Calculated properties

We ran r²SCAN on Mn₅Sc₃Ti₄O₁₆ (space group P2/m) and found that its bulk modulus B is 160 GPa.

We ran r²SCAN on NaSr2Co8Be3Si5 (space group P4/mmm) and found that its mean atomic volume is 14.9 Å³/atom.